polar orthorhombic (Pca21) HfO2 with Al on 6.25% of the cation sites and compensating vacancies on 1.56% of the O sites, (111) film at -1% biaxial strain, one quasi-random Hf30Al2O63 cell, uniform polarization reversal through the tetragonal structure
functional: PBEsol
remark: not checked against measurements; the tetragonal structure is distorted
switching barrier: 44.0 meV per formula unit
energy of the reversed state relative to the start, with the dopants left in place: 31.1 meV per formula unit
spontaneous polarization (half the charge switched along c): 45.9 μC/cm²

Ti-substituted Pca2₁ Hf₀.₅Zr₀.₅O₂, 6.25% of cation sites, (001) film under -1% biaxial strain, one quasirandom Hf₁₅Zr₁₅Ti₂O₆₄ supercell, lowest of the unconstrained polarization-reversal paths found, 32 f.u. reversed
functional: HSE06 on r2SCAN+rVV10 geometries
remark: not checked against measurements; the path passes a structure below both polar states
switching barrier: 36.9 meV per formula unit

Mg-doped wurtzite ZnO (50% of cations replaced), dopants in full columns along [0001], stress-free Zn₂₄Mg₂₄O₄₈ supercell, coherent polarization reversal via the layered hexagonal structure
functional: PBEsol
remark: not checked against measurements
switching barrier: 42.0 meV per formula unit
energy of the reversed state relative to the start, with the dopants left in place: 0.0 meV per formula unit

wurtzite AlN alloyed with Sc at 16.7% of the cation sites, ε = -3% (biaxial), (0001) film, Al₄₀Sc₈N₄₈ SQS supercell, collective wurtzite-to-wurtzite inversion via the layered-hexagonal geometry
functional: r2SCAN
remark: not checked against measurements
switching barrier: 589.0 meV per formula unit
energy of the reversed state relative to the start, with the dopants left in place: 1.6 meV per formula unit